First-principles data

compound & system & theory & remark & result \\
\hline
bare ruthenium(0001) & reaction Hf(NMe2)4 → C8H23HfN4* + H* (by C-H scission; Hf(NMe2)4 = tetrakis(dimethylamido)hafnium) at a full inhibitor layer of benzaldehyde (bound by benzaldehyde → C7H5O* + ½ H2; 2.5 per nm²), less one molecule per cell,, simulation cell cross-section 1.57 nm² & optB88-vdW//r2SCAN+rVV10 & not checked against measurements & transition-state energy relative to the separated reactants -0.14 eV; activation energy Ea referenced to the adsorbed state 0.87 eV; change in transition-state energy due to the inhibitor (inhibited − uninhibited, most favorable site on each) 2.58 eV; reaction energy to the adsorbed products, relative to the separated reactants -0.65 eV \\
β-Si3N4(0001) with 6.0 OH and 6.0 NH per nm² & tris(acetylacetonato)ruthenium adsorbed, 1.50 nm² cell & HSE06-D3(BJ)//r2SCAN+rVV10 & not checked against measurements; a lower, reacted state exists; the slab has a lower form & ΔE_ads for the molecularly adsorbed state (negative = stable) -1.03 eV \\